First-principles data

Calculations on the lithium–carbon complex (LiAl–CN) in wurtzite AlN (P6₃mc) (charge -2, spin 1/2, about C3v symmetry, nucleus: Al with 4 N at 1.87 to 1.90 Å, 4.25 Å from the atom with the most spin, mean of 6 alike) with DD-PBE0 on HSE06 geometries (remark: the isotropic part lacks core polarization) yield an isotropic ²⁷Al hyperfine coupling a of 1.15 MHz and an axial ²⁷Al hyperfine coupling b (A∥ = a + 2b) of 0.39 MHz.

With DFT-HSE06, we obtain for the copper–calcium complex (Cuᵢ–Ca_Al) in corundum (Al₂O₃) (charge -1, spin 1/2, about C3 symmetry, nucleus: Al with 3 O at 1.78 Å and 1 Cu at 2.14 Å, with the most spin) (remark: this charge is never the stable one; the isotropic part lacks core polarization) an isotropic ²⁷Al hyperfine coupling a of 1191 MHz and an axial ²⁷Al hyperfine coupling b (A∥ = a + 2b) of 36.3 MHz.